First-principles data

In1 Pd3 Sn2 [Cmcm, orthorhombic] by DFT (r2SCAN) -> volume-normalised absorption cross-section of a small spherical particle in water over 400–700 nm 19 μm²/μm³, volume-normalised absorption cross-section of a small spherical particle in water over 700–1350 nm 5.9 μm²/μm³
Ca1 In5 La6 [Immm, orthorhombic] by DFT (r2SCAN) -> volume-normalised absorption cross-section of a small spherical particle in water over 400–700 nm 18 μm²/μm³, volume-normalised absorption cross-section of a small spherical particle in water over 700–1350 nm 4.7 μm²/μm³
orthorhombic perovskite calcium ruthenium trioxide by DFT (r2SCAN) -> volume-normalised absorption cross-section of a small spherical particle in water over 400–700 nm 7.9 μm²/μm³, volume-normalised absorption cross-section of a small spherical particle in water over 700–1350 nm 17 μm²/μm³
Ni5 Pd1 S8 [F-43m, cubic] by DFT (r2SCAN) -> volume-normalised absorption cross-section of a small spherical particle in water over 400–700 nm 21 μm²/μm³, volume-normalised absorption cross-section of a small spherical particle in water over 700–1350 nm 4.8 μm²/μm³
CaMg4Pd [Pmma] by DFT (r2SCAN) -> volume-normalised absorption cross-section of a small spherical particle in water over 400–700 nm 24 μm²/μm³, volume-normalised absorption cross-section of a small spherical particle in water over 700–1350 nm 3.7 μm²/μm³
Ag7 Al3 Y2 [P2/m, monoclinic] by DFT (r2SCAN) -> volume-normalised absorption cross-section of a small spherical particle in water over 400–700 nm 26 μm²/μm³, volume-normalised absorption cross-section of a small spherical particle in water over 700–1350 nm 5.4 μm²/μm³
Ge1 In3 Sr2 Zn4 [P-4m2, tetragonal] by DFT (r2SCAN) -> volume-normalised absorption cross-section of a small spherical particle in water over 400–700 nm 16 μm²/μm³, volume-normalised absorption cross-section of a small spherical particle in water over 700–1350 nm 6.6 μm²/μm³
Cu6 Mg1 Si2 [P4/mmm, tetragonal] by DFT (r2SCAN) -> volume-normalised absorption cross-section of a small spherical particle in water over 400–700 nm 19 μm²/μm³, volume-normalised absorption cross-section of a small spherical particle in water over 700–1350 nm 4.5 μm²/μm³
BaPdIn3 [Cmcm] by DFT (r2SCAN) -> volume-normalised absorption cross-section of a small spherical particle in water over 400–700 nm 23 μm²/μm³, volume-normalised absorption cross-section of a small spherical particle in water over 700–1350 nm 5.2 μm²/μm³
Cu2 Ga7 Sr3 [R-3m, rhombohedral] by DFT (r2SCAN) -> volume-normalised absorption cross-section of a small spherical particle in water over 400–700 nm 17 μm²/μm³, volume-normalised absorption cross-section of a small spherical particle in water over 700–1350 nm 3.9 μm²/μm³
Al3 Ga3 Sc2 [Pmmm, orthorhombic] by DFT (r2SCAN) -> volume-normalised absorption cross-section of a small spherical particle in water over 400–700 nm 8.8 μm²/μm³, volume-normalised absorption cross-section of a small spherical particle in water over 700–1350 nm 4.9 μm²/μm³
Rh2 Te2 Y7 [Imm2, orthorhombic] by DFT (r2SCAN) -> volume-normalised absorption cross-section of a small spherical particle in water over 400–700 nm 19 μm²/μm³, volume-normalised absorption cross-section of a small spherical particle in water over 700–1350 nm 7.0 μm²/μm³
Ag1 Mg4 Pt3 [R-3m, rhombohedral] by DFT (r2SCAN) -> volume-normalised absorption cross-section of a small spherical particle in water over 400–700 nm 21 μm²/μm³, volume-normalised absorption cross-section of a small spherical particle in water over 700–1350 nm 2.8 μm²/μm³
Heusler DyAg2In by DFT (r2SCAN) -> volume-normalised absorption cross-section of a small spherical particle in water over 400–700 nm 18 μm²/μm³, volume-normalised absorption cross-section of a small spherical particle in water over 700–1350 nm 6.2 μm²/μm³
B2 PdZn by DFT (r2SCAN) -> volume-normalised absorption cross-section of a small spherical particle in water over 400–700 nm 29 μm²/μm³, volume-normalised absorption cross-section of a small spherical particle in water over 700–1350 nm 3.9 μm²/μm³
Ge1 Yb2 [Pnma, orthorhombic] by DFT (r2SCAN) -> volume-normalised absorption cross-section of a small spherical particle in water over 400–700 nm 13 μm²/μm³, volume-normalised absorption cross-section of a small spherical particle in water over 700–1350 nm 6.5 μm²/μm³